{"compound": "Zn_Ge in a puckered GeSe single layer without substrate", "method": "r²SCAN+rVV10", "most stable charge with Fermi level in mid gap [e]": 0.00}
{"compound": "MgO", "space_group": "Fm-3m", "system": "interstitial H next to interstitial H, charge 0", "method": "DFT-r2SCAN", "Bader charge of O (mean over 2 atoms 4.0 Å from the defect's centre) [e]": -1.66}
{"compound": "the gas-phase dissociative electron attachment e⁻ + GaCl2(NSi2H6) → GaCl2⁻ + NSi2H6", "method": "B2GP-PLYP-D3(BJ)//ωB97X-D3(BJ)", "remark": "not checked against measurements", "thermochemical threshold energy at 0 K [eV]": 1.04}
{"compound": "InGaZnO₄ in the amorphous state", "system": "O atom (neighbours In at 2.04 Å (which has 4 O), Zn at 2.08 Å (5 O), In at 2.10 Å (6 O)), defect-free, melt-quenched sample 5, broadened by 1 eV, energy scale aligned to the experimental peak of ZnO", "method": "LAK with a full core hole on r²SCAN geometries", "remark": "not checked against measurements; a learned potential made the glass", "peak cross-section of the O K-edge absorption (1st of 4 peaks) [Mb]": 0.89, "peak cross-section of the O K-edge absorption (2nd of 4 peaks) [Mb]": 0.73, "peak cross-section of the O K-edge absorption (3rd of 4 peaks) [Mb]": 0.54, "peak cross-section of the O K-edge absorption (4th of 4 peaks) [Mb]": 0.36}
{"compound": "α-gold monoselenide", "space_group": "C2/m", "system": "structure optimized with r2SCAN, axes chosen so that a > c > b", "method": "HSE06 + Boltzmann transport with a constant relaxation time", "remark": "the same calculation in r2SCAN missed its lab check on Hall coefficients for a constant mean free path; without dispersion, so weakly bound layers or chains may lie too far apart; its Fermi surface is small, so slight doping could change this greatly; a component's sign depends on the scattering that is assumed; so anisotropic that a polycrystal's value can lie far from the mean; numerically unsure, as it hardly conducts in one direction", "ordinary weak-field Hall coefficient at 295 K (negative if electron-like) (averaged over directions) [×10⁻¹⁰ m³/C]": -19.6}
{"compound": "CCHCHCC* → CHCHCC* + C* on Mo(111)", "method": "rev-vdW-DF2", "remark": "a much lower path may exist", "C-C distance in the transition state (breaking bond) [Å]": 1.80, "magnitude of the transition state's imaginary frequency (rigid slab) [cm-1]": 230, "net Bader charge on the adsorbate in the transition state [e]": -2.89, "zero-point correction to the forward barrier [eV]": -0.08}
{"compound": "amorphous Si₃N₄ with F and NH surface densities of 4.3 and 4.3 nm⁻², respectively", "system": "reaction HfCp(NMe2)3 → Hf(C5H5)(NMe2)2* + NMe2* (opening one of the surface's Si-N bonds; HfCp(NMe2)3 = (cyclopentadienyl)tris(dimethylamido)hafnium), 1.16 nm² supercell", "method": "r²SCAN+rVV10", "remark": "crowded by its periodic images; one patch of a glass that a learned potential made; the saddle covers only part of the step; the slab has a lower form", "Bader charge of the reacting Si atom at the transition state [e]": 3.12, "Bader charge of the reacting Hf atom at the transition state [e]": 2.36}
{"compound": "IrAl", "space_group": "Pm3̄m", "system": "freestanding [111]-oriented nanowire, 0.44 nm in diameter,, 6 atoms per unit cell, composition Al₃Ir₃", "method": "DFT-r2SCAN", "remark": "magnetic here, unlike the bulk, perhaps spuriously", "density of states at the Fermi level [states/(eV atom)]": 0.537}
{"compound": "ZnEt2 adsorbed on Ge(100)-(2×1), with one Cl on each dimer atom", "system": "coverage 0.78 per nm², reacted: split into ZnC2H5Cl (with Cl from the surface, unbound) and C2H5 (on Ge), 1 Zn-C bond opened", "method": "r²SCAN+rVV10", "remark": "not checked against measurements; other products may be lower", "reactive adsorption energy from the gas (negative if exothermic) [eV]": -1.69}
{"compound": "Cu", "space_group": "Fm-3m", "system": "intrinsic stacking fault on (111), under 2% tensile biaxial strain in the plane", "method": "DFT-r2SCAN", "remark": "rough", "expansion normal to the fault [Å]": 0.01}
{"compound": "pristine monoclinic HfO₂(1̄11)", "system": "C atom (bonded to 3 H and N; one of 4 alike) of intact adsorbed Hf(NEtMe)4, adsorbed at a surface density of 0.76 × 10¹⁴ per cm²", "method": "HSE06 ΔSCF on r²SCAN+rVV10 geometries", "remark": "its lab check passed, but had no case like this", "core-level C 1s binding energy (from the vacuum level of the adsorbate-free surface, calibrated to one measured line) [eV]": 290.11}
{"compound": "tetragonal (P42/nmc) HfO2 with Ni on 9.38% of the cation sites and compensating vacancies on 4.69% of the O sites", "system": "stress-free, one quasi-random Hf29Ni3O61 cell", "method": "r²SCAN+rVV10", "remark": "the tetragonal cell is distorted, and is tetragonal only on average", "volume per cation site [Å³]": 32.43, "net spin moment of the cell (from a start with parallel spins) [μB]": 6}
{"compound": "initially bare W(110), after adsorbing 14.2 F per nm²", "system": "removal of one surface atom as WF6(g), 0.85 nm² cell", "method": "r²SCAN+rVV10", "remark": "not checked against measurements; an upper bound", "removal energy (at the easiest site found, with any ligands taken from the surface) [eV]": 6.75}
{"compound": "the gas-phase ion-pair formation e⁻ + GaMe2(nBu) → GaMe(nBu)⁺ + CH3⁻ + e⁻", "method": "PBE0-D3(BJ)//ωB97X-D3(BJ)", "remark": "not checked against measurements", "thermochemical threshold energy at 0 K [eV]": 8.73}
{"compound": "wurtzite ZnO", "space_group": "P63mc", "system": "Ag on Zn's site, charge 0, spin 1/2, about C3v symmetry, nucleus: O with 4 Zn at 1.97 Å, 4.96 Å from the atom with the most spin, mean of 3 alike", "method": "DFT-HSE06", "principal ¹⁷O hyperfine value (smallest in size) [MHz]": -0.50, "principal ¹⁷O hyperfine value (middle in size) [MHz]": -0.51, "principal ¹⁷O hyperfine value (largest in size) [MHz]": -5.76, "core-polarization part of the isotropic ¹⁷O hyperfine coupling [MHz]": 1.38}
{"compound": "+2 charge state of the peroxide created when holes self-trap in amorphous 1:3:2 In-Ga-Zn oxide", "system": "on atoms no more than a few Å from an O site at the VB top that originally had Ga–O bonds of 1.84 and 1.86 Å and one Zn–O bond of 1.97 Å", "method": "DFT-HSE06", "remark": "a learned potential made the glass; not checked against measurements, and a related check on crystals missed; a single hole may be bound too weakly; one site in one model", "effective correlation energy U [eV]": -0.40}